Within rev-vdW-DF2, an ordered monolayer of the aminosilane C6H17NSi (O-H* + R-SiMe2(NMe2) → O-SiMe2R* + HNMe2, R = ethyl) on β-Si3N4(0001) with 6.0 OH and 6.0 NH per nm² (2 molecules per nm², 1 per cell) is found to have a mean number of surface anchoring bonds of 1 per molecule and an adsorbate–surface Si–O bond length of 1.68 Å. Within transition-state theory on optB88-vdW//r2SCAN+rVV10, the reaction BuSH → SBu* + H* (by S-H scission; BuSH = butanethiol) on bare (110) face of tantalum (lateral cell area 1.23 nm², under 10 Pa of gas) (remark: r2SCAN+rVV10 missed its lab check on sticking probabilities; an upper limit; no saddle was found) is found to have a log10 of the reaction probability at 250 °C of 0.0. Within optB88-vdW//rev-vdW-DF2, the reaction Al(CH3CH(CH2)CH3)(acac)* → Al(acac)* + CH3CH(CH2)CH3* on Al-terminated θ-CuAl2(001) (acac: acetylacetonate) (remark: the same calculation in rev-vdW-DF2 missed its lab check) is found to have an activation energy (Ea) relative to the adsorbed reactant state of 1.54 eV. Within LAK, I (Immm) (r2SCAN-optimized geometry with lattice parameters a < b < c) (remark: without dispersion, so weakly bound layers or chains may lie too far apart; the lattice has imaginary phonons at 295 K in one or more functionals) is found to have a specific Sharvin conductance, (001) plane of 0.0268 ×10¹⁵ S/m², a specific Sharvin conductance, (100) plane of 0.717 ×10¹⁵ S/m², a specific Sharvin conductance, (010) plane of 0.304 ×10¹⁵ S/m², a specific Sharvin conductance, (110) plane of 0.630 ×10¹⁵ S/m², a specific Sharvin conductance, (101) plane of 0.670 ×10¹⁵ S/m² and a specific Sharvin conductance, (011) plane of 0.273 ×10¹⁵ S/m².